{"formula": "Zn at the Σ9 (114)[1-10] symmetric tilt grain boundary in bcc Mo", "case": "substituting for Mo 3.6 Å from the boundary plane, one solute atom per 0.84 nm²", "xc": "r2SCAN", "remark": "this method missed its lab check", "segregation energy relative to a substitutional site in bulk Mo (negative = favorable segregation) [eV]": 0.15}